DFT results

Sc2MoMn3 intermetallic in C2/m, no. 12 by DFT-r2SCAN => elastic constant C46 9.4 GPa
P1 Te2 Ti2 in R-3m, no. 166 by r²SCAN+rVV10 => elastic constant C11 144 GPa, elastic constant C12 36.3 GPa, elastic constant C13 18.8 GPa, elastic constant C33 43.6 GPa, elastic constant C44 14.9 GPa, elastic constant C14 -5.6 GPa
CsKC2 (cesium potassium carbide) in Pnma, no. 62 by DFT-r2SCAN => elastic constant C44 6.2 GPa, elastic constant C55 8.1 GPa, elastic constant C66 6.6 GPa
Mn2Zr3S8 (manganese zirconium sulfide) in C2/m, no. 12 by DFT-r2SCAN => elastic constant C46 1.4 GPa